First-principles data

r2SCAN meta-GGA gives the (110) surface of CsCl-type RuNb a work function of 4.3 eV.
r2SCAN+rVV10 predicts that the (112) surface of AlPa3 (#139) has a work function of 3.7 eV.
r2SCAN meta-GGA gives the (112) surface of ThRh2B2C (I4/mmm) a work function of 4.0 eV.
DFT (PBE) gives the (001) surface of Ir2SiB2 (#139) a work function of 4.7 eV.
r2SCAN+rVV10 gives the (110) surface of BaSrPt (F-43m) a work function of 2.5 eV.
DFT (PBE) predicts that the (010) surface of CrB-type GaLa has a work function of 2.5 eV.
r2SCAN meta-GGA gives the (001) surface of VZrSi (#139) a work function of 3.0 eV.
r2SCAN meta-GGA predicts that the (102) surface of Pt5Si2 (#140) has a work function of 5.3 eV.
DFT (PBE) gives the (10-12) surface of NiAs-type scandium monotelluride a work function of 3.3 eV.
DFT (PBE) predicts that the (010) surface of PtCs (#63) has a work function of 1.5 eV.
DFT (PBE) predicts that the (111) surface of fluorite-type plumbic oxide has a work function of 7.0 eV.
DFT (PBE) gives the (010) surface of Tc4AcSi2 (#65) (another cut) a work function of 2.0 eV.
r2SCAN+rVV10 predicts that the (001) surface of TiHf2CsTe2 (#123) has a work function of 2.1 eV.
r2SCAN meta-GGA gives the (0001) surface of PtLaP (#194) a work function of 2.2 eV.
r2SCAN+rVV10 predicts that the (001) surface of Rh2CsB2 (#139) has a work function of 1.5 eV.
DFT (PBE) gives the (111) surface of InAg2Sc (#225) a work function of 4.4 eV.
DFT (PBE) gives the (0001) surface of Au2Th (#191) a work function of 4.0 eV.
r2SCAN+rVV10 gives the (010) surface of titanium monoboride (#63) a work function of 3.5 eV.
r2SCAN meta-GGA gives the (112) surface of LaMgSn (Pnma) a work function of 3.4 eV.
r2SCAN meta-GGA gives the (112) surface of Pt2Er3 (#140) a work function of 3.2 eV.
DFT (PBE) gives the (311) surface of dilithium peroxide (#225) a work function of 5.7 eV.
DFT (PBE) gives the (10-10) surface of RhLa (#194) a work function of 2.3 eV.
DFT (PBE) predicts that the (111) surface of SrLi2Ge (#59) has a work function of 3.0 eV.
r2SCAN meta-GGA gives the (103) surface of Cu2ThSi2 (#139) a work function of 3.8 eV.